Crystal; Symmetry; Theory; ⟨V_Bader⟩(Sr) [Å^3]; ⟨V_Bader⟩(Ga) [Å^3]; ⟨V_Bader⟩(Ac) [Å^3]; ⟨V_Bader⟩(S) [Å^3]
SrAcGaS4; P21/m, no. 11; r²SCAN+rVV10; 19.4; 11.6; 23.9; 30.3